Compound; Space group; System; Theory; Remark; Result
O6 Te1 W1; Cmmm; -; TPSS; doubtful; directionally averaged hole effective mass (harmonic mean) 1.671 m_e
YTaO4; Cmc21; +3% uniaxial strain along [001], other dimensions held; PET-MAD-S 1.6+D3(BJ) (machine-learned potential); -; "strain energy 8.512 meV atom⁻¹; uniaxial stress (+ tensile, − compressive) 6.977 GPa"
Cl6 Hf2 Li1; P-31m; at 0.5 GPa; OFR2; -; density of states within about 0.2 eV of the Fermi energy 0.776 states/eV per atom
Sr2Au2Bi; Cmmm; -; r2SCAN; -; heat of formation -0.89 eV/atom